Computed values

At the r2SCAN level, interstitial H near the interface of HfO$_{2}$/SiO$_{2}$ on Si(001) (2.8 Å into amorphous SiO$_{2}$ from interface 3 (second SiO$_{2}$/HfO$_{2}$ interface), bonded to 1 O at charge +1 and to 1 Si at charge -1) (remark: one site in one model; includes a wider rearrangement of the stack; its rebonding leaves an atom further out short of a bond; the same calculation in HSE06 missed its lab check) shows a transition level above valence band of Si (+1/-1) of 0.36 eV.
At the HISS level, Pt_Si + H near the SiO$_{2}$/Si(001) interface (in the silicon, 3.6 Å away from interface 1) (remark: one site in one model; not checked against measurements) shows a transition level above valence band of Si (+1/0) of 0.33 eV and a transition level above valence band of Si (0/-1) of 0.72 eV.